Simulation summary

In2Ga3N5 (Cmc21, no. 36) / DFT (r2SCAN) / density: 6.55 g/cm³ / energy above competing phases: 20 meV/atom / cohesive energy: 4.14 eV/atom
full-Heusler Co2CrGe / r²SCAN+rVV10 / density: 8.83 g/cm³ / energy above competing phases: -14 meV/atom / cohesive energy: 4.57 eV/atom / states at Fermi level: 0.48 per eV per atom
ZnMo4O8 (C2, no. 5) / r²SCAN+U / density: 5.68 g/cm³ / energy above competing phases: 148 meV/atom
Cu2Ta2Se5 (P2, no. 3) / r²SCAN+rVV10 / density: 7.20 g/cm³ / energy above competing phases: 44 meV/atom / cohesive energy: 4.95 eV/atom / states at Fermi level: 0.13 per eV per atom
AuIn2GaO5 (R3m, no. 160) / DFT (r2SCAN) / density: 8.22 g/cm³ / energy above competing phases: 19 meV/atom / cohesive energy: 4.41 eV/atom
Sc2ZrTe5 (C2/m, no. 12), spin polarisation off / r²SCAN+rVV10 / density: 5.54 g/cm³ / cohesive energy: 4.63 eV/atom / states at Fermi level: 0.031 per eV per atom
Ga2Sn2O5 (Pnma, no. 62) / r²SCAN+rVV10 / density: 6.36 g/cm³ / energy above competing phases: 296 meV/atom / cohesive energy: 4.58 eV/atom
LiSbN2 (I-42d, no. 122) / DFT (r2SCAN) / density: 4.93 g/cm³ / cohesive energy: 3.48 eV/atom